Simulation summary

monoclinic Tm5S7 in C2/m by r²SCAN+rVV10, for the best-conducting or the mean polarisation → first plasmon energy Ep (best-conducting or mean polarisation) 1.28 eV
trigonal Ti3Si2N6 in P-3m1 by r²SCAN, for the best-conducting or the mean polarisation (remark: above a zero of ε1 at 1.79 eV that is too damped to count) → first plasmon energy Ep (best-conducting or mean polarisation) 12.32 eV
Li19Cu2Zn3Si8 in P-6m2 by r²SCAN, for the best-conducting or the mean polarisation (remark: above a zero of ε1 at 1.80 eV that is too damped to count) → first plasmon energy Ep (best-conducting or mean polarisation) 13.83 eV
Th3O2S3 in I4/mmm by r²SCAN, for the best-conducting or the mean polarisation (remark: above a zero of ε1 at 1.58 eV that is too damped to count) → first plasmon energy Ep (best-conducting or mean polarisation) 16.50 eV
monoclinic In8Sn2O15 in C2/c, wavelength: 633, thickness: 10 by r²SCAN, for the best-conducting or the mean polarisation → first plasmon energy Ep (best-conducting or mean polarisation) 1.68 eV, photon energy for an interband contribution of 1 to the imaginary permittivity (light polarized along the best-conducting direction or polarization-averaged) 4.73 eV
trigonal Ni3GeSi5 in P3m1 by r²SCAN, for the best-conducting or the mean polarisation (remark: above a zero of ε1 at 1.50 eV that is too damped to count) → first plasmon energy Ep (best-conducting or mean polarisation) 19.79 eV
WC-type tantalum arsenide by r²SCAN+rVV10, for the best-conducting or the mean polarisation (remark: above a zero of ε1 at 0.33 eV that is too damped to count) → first plasmon energy Ep (best-conducting or mean polarisation) 21.19 eV
CsGe2I6 in Fm-3m by r²SCAN, for the best-conducting or the mean polarisation (remark: above a zero of ε1 at 0.92 eV that is too damped to count) → first plasmon energy Ep (best-conducting or mean polarisation) 12.96 eV
AlTi2O4 in Fd-3m by r²SCAN, for the best-conducting or the mean polarisation (remark: above a zero of ε1 at 0.37 eV that is too damped to count) → first plasmon energy Ep (best-conducting or mean polarisation) 2.58 eV
tetragonal Nd7Cu8O16 in I4/mmm by r²SCAN, for the best-conducting or the mean polarisation → first plasmon energy Ep (best-conducting or mean polarisation) 1.83 eV
cubic Ca2NiCuH6 in Fm-3m by r²SCAN, for the best-conducting or the mean polarisation → first plasmon energy Ep (best-conducting or mean polarisation) 1.41 eV
Ti2GaO in P63/mmc by r²SCAN, for the best-conducting or the mean polarisation (remark: above a zero of ε1 at 0.46 eV that is too damped to count) → first plasmon energy Ep (best-conducting or mean polarisation) 15.24 eV
tetragonal TeSe in P4/nmm by r²SCAN+rVV10, for the best-conducting or the mean polarisation → first plasmon energy Ep (best-conducting or mean polarisation) 4.18 eV
rhombohedral CaNd3Sc4Te8 in R3m by r²SCAN, for the best-conducting or the mean polarisation (remark: above a zero of ε1 at 0.28 eV that is too damped to count) → first plasmon energy Ep (best-conducting or mean polarisation) 15.59 eV
rhombohedral TiW4 in R-3m by r²SCAN, for the best-conducting or the mean polarisation (remark: above a zero of ε1 at 2.05 eV that is too damped to count) → first plasmon energy Ep (best-conducting or mean polarisation) 15.88 eV
trigonal ScTi2N3 in P-3m1 by r²SCAN, for the best-conducting or the mean polarisation (remark: above a zero of ε1 at 2.35 eV that is too damped to count) → first plasmon energy Ep (best-conducting or mean polarisation) 12.61 eV
rhombohedral In2Pb2Bi2Te in R-3m by r²SCAN, for the best-conducting or the mean polarisation (remark: above a zero of ε1 at 0.43 eV that is too damped to count) → first plasmon energy Ep (best-conducting or mean polarisation) 13.18 eV
tetragonal AgCuZnAlS4 in I-4, wavelength: 1064, thickness: 10 by r²SCAN+rVV10, for the best-conducting or the mean polarisation → first plasmon energy Ep (best-conducting or mean polarisation) 1.45 eV
tetragonal Ca2YC6 in I4/mmm by r²SCAN, for the best-conducting or the mean polarisation → first plasmon energy Ep (best-conducting or mean polarisation) 1.91 eV
cubic Y4BiTe3 in Pm-3m, wavelength: 633, thickness: 10 by PBEsol, for the best-conducting or the mean polarisation (remark: above a zero of ε1 at 1.52 eV that is too damped to count) → first plasmon energy Ep (best-conducting or mean polarisation) 15.23 eV
rhombohedral CsAu3 in R-3m by r²SCAN, for the best-conducting or the mean polarisation (remark: above a zero of ε1 at 4.59 eV that is too damped to count) → first plasmon energy Ep (best-conducting or mean polarisation) 5.94 eV
CaYHf2N4 in P2/m by r²SCAN, for the best-conducting or the mean polarisation → first plasmon energy Ep (best-conducting or mean polarisation) 1.85 eV
tetragonal CuAl4 in P4/nmm by r²SCAN, for the best-conducting or the mean polarisation → first plasmon energy Ep (best-conducting or mean polarisation) 16.09 eV
orthorhombic BaNb3O8 in Amm2 by r²SCAN, for the best-conducting or the mean polarisation → first plasmon energy Ep (best-conducting or mean polarisation) 1.39 eV